Computed values

When a neutral platinum vacancy (site 1 of 5) in Pt5 S4 Se6 (No. 1) (pure-element reservoirs, 30-atom supercell) is calculated with optB88-vdW (remark: doubtful: it includes the strain energy of another functional's geometry), the formation energy is 2.56 eV.
We ran GGA-PBEsol on the (010) surface plane of Al1 As1 Ga2 Sb2 (No. 44) (thickness t = 8.5 Å) and found that its ionization energy is 4.71 eV.
We ran GGA-PBEsol on a (001)-cut slab of C1 Hf1 (thickness ≈ 12 Å) and found that its work function is 4.27 eV.
We ran rVV10 on Ge1 Mg1 O4 Sn2 (No. 6) and found that its lattice constant a is 5.939 Å, its lattice constant b is 3.984 Å and its lattice constant c is 6.137 Å.